Crystal & Space group & System & Theory & Remark & Result \\
\hline
monoclinic WMo$_3$P$_6$Sb$_2$ & Cm, no. 8 & - & PBEsol & - & mean density of states in a window of roughly ±0.4 eV centred on E$_F$ 0.222 states/eV per atom; Voigt–Reuss–Hill shear modulus 112.3 GPa; VRH-averaged elastic modulus E 276.0 GPa; maximum zone-centre phonon frequency ω$_{max}$ of the modelled cell 458.1 cm⁻¹; Poisson's ratio (Voigt–Reuss–Hill average) 0.229; aggregate compressional wave velocity V$_P$ 6.403 km/s \\
face-centered cubic Pt & - & Si$_{\mathrm{Pt}}$, sublattice concentration 1/27 & r²SCAN & - & mean density of states in a window of roughly ±0.4 eV centred on E$_F$ 1.278 states/eV per atom \\
cubic Ba$_4$ScNb$_3$O$_{12}$ & Im-3m, no. 229 & v$_{\mathrm{Ba}}^{0}$, 40-atom host supercell & r²SCAN & - & mean density of states in a window of roughly ±0.4 eV centred on E$_F$ 0.214 states/eV per atom \\
1T-SiTe$_2$ & - & Re$_{\mathrm{Si}}$, 11.1% Re doping & optB88-vdW & doubtful: it relaxed to a cell whose proportions differ from the given one's by over 8% & mean density of states in a window of roughly ±0.4 eV centred on E$_F$ 0.568 states/eV per atom \\
Hf3Zr3ZnBi2 & P31m & - & HSE06 & - & mean density of states in a window of roughly ±0.4 eV centred on E$_F$ 0.427 states/eV per atom \\
cubic V$_3$Mo & Fm-3m, no. 225 & - & PBEsol & - & mean density of states in a window of roughly ±0.4 eV centred on E$_F$ 1.362 states/eV per atom \\
PdAl2 & Fm-3m & Co substituting for Al, 1 in 16 & HISS & - & mean density of states in a window of roughly ±0.4 eV centred on E$_F$ 0.322 states/eV per atom; spin polarization near E$_F$ 0.15 %; total spin magnetic moment of the cell 2.101 Bohr magnetons; highest spin moment of any atom 2.045 Bohr magnetons \\
Ba6NO3F2 & C2/m & K substituting for Ba (site 2 of 2), 1 in 18 & r²SCAN & - & mean density of states in a window of roughly ±0.4 eV centred on E$_F$ 0.161 states/eV per atom \\
hexagonal Mg$_3$Pd$_2$AuGa$_3$ & P-62m, no. 189 & Cu$_{\mathrm{Mg}}$, sublattice concentration 1/9 & HSE06 & - & mean density of states in a window of roughly ±0.4 eV centred on E$_F$ 0.272 states/eV per atom \\
tetragonal Fe$_2$ZnAl & P4/mmm, no. 123 & Zn$_{\mathrm{Al}}^{0}$, 32-atom host supercell & PBEsol & - & mean density of states in a window of roughly ±0.4 eV centred on E$_F$ 0.719 states/eV per atom; spin polarization near E$_F$ -54.75 %; total spin magnetic moment of the cell 32.54 Bohr magnetons; highest spin moment of any atom 2.149 Bohr magnetons \\
trigonal Y$_3$NiIn$_3$Si$_2$ & P31m, no. 157 & - & LDA & - & mean density of states in a window of roughly ±0.4 eV centred on E$_F$ 0.485 states/eV per atom \\
trigonal Ta$_2$Mo$_2$S$_5$Se$_3$ & P3m1, no. 156 & - & r2SCAN+D3(BJ) & - & mean density of states in a window of roughly ±0.4 eV centred on E$_F$ 0.351 states/eV per atom \\
rhombohedral PtCu$_6$ & R-3m, no. 166 & - & r2SCAN+SOC & - & mean density of states in a window of roughly ±0.4 eV centred on E$_F$ 0.303 states/eV per atom \\
trigonal La$_3$FeAl$_3$Si$_2$ & P31m, no. 157 & As$_{\mathrm{Si}}$, sublattice concentration 1/6 & r2SCAN-L & - & mean density of states in a window of roughly ±0.4 eV centred on E$_F$ 0.519 states/eV per atom \\
rhombohedral Sr$_3$Rh$_2$Cu & R-3c, no. 167 & v$_{\mathrm{Cu}}^{0}$, 24-atom host supercell & HSE06 & - & mean density of states in a window of roughly ±0.4 eV centred on E$_F$ 0.396 states/eV per atom \\
hexagonal AmCl$_3$ & P6$_3$/m, no. 176 & - & PBEsol+U & doubtful & mean density of states in a window of roughly ±0.4 eV centred on E$_F$ 0.002 states/eV per atom \\
trigonal K$_3$Ta$_2$PbO$_9$ & P-3m1, no. 164 & Pb$_{\mathrm{Ta}}^{0}$, 30-atom host supercell & HSE06 & - & mean density of states in a window of roughly ±0.4 eV centred on E$_F$ 0.489 states/eV per atom \\
ZrNb2N3 & R32 & neutral Nb vacancy (site 2 of 2), 48-atom cell & PBEsol & - & mean density of states in a window of roughly ±0.4 eV centred on E$_F$ 0.317 states/eV per atom \\
tetragonal Ni$_5$SnGe & P4/mmm, no. 123 & Si$_{\mathrm{Ge}}$, sublattice concentration 1/4 & PBEsol & doubtful: the average over energy may be far from the value at the Fermi level itself, and can even change the other way & mean density of states in a window of roughly ±0.4 eV centred on E$_F$ 0.455 states/eV per atom \\
orthorhombic PtSi & - & - & SOGGA & - & mean density of states in a window of roughly ±0.4 eV centred on E$_F$ 0.245 states/eV per atom \\
rhombohedral Hf$_2$GeSb & R3m, no. 160 & Bi$_{\mathrm{Sb}}$, sublattice concentration 1/13 & HSE06 & - & mean density of states in a window of roughly ±0.4 eV centred on E$_F$ 0.408 states/eV per atom \\
MgTi3Co4 & R-3m & Ni substituting for Co (next to 6 Co, 1 Mg and 7 Ti), 1 in 16 & PBEsol & - & mean density of states in a window of roughly ±0.4 eV centred on E$_F$ 0.801 states/eV per atom; spin polarization near E$_F$ 15.32 %; total spin magnetic moment of the cell 6.07 Bohr magnetons; highest spin moment of any atom 0.646 Bohr magnetons \\
L10 VIr & - & Rh$_{\mathrm{Ir}}$, sublattice concentration 1/16 & PBEsol & - & mean density of states in a window of roughly ±0.4 eV centred on E$_F$ 1.058 states/eV per atom \\
4H(b)-TaSe$_2$ & - & Fe$_{\mathrm{Ta}}$ (site 2 of 2), sublattice concentration 1/12 & BEEF-vdW & - & mean density of states in a window of roughly ±0.4 eV centred on E$_F$ 0.438 states/eV per atom \\